Simulation summary

low-density amorphous structure of InGaZnO$_{4}$ at 4.75 grams per cubic centimetre, O atom (bonded to 1 In and 2 Ga at 1.83 to 2.12 Å), melt-quench model no. 2, without defects | r²SCAN with semicore states (remark: such values missed their lab check; a learned potential made the glass) | quadrupole coupling C_Q of ¹⁷O: 4.93 MHz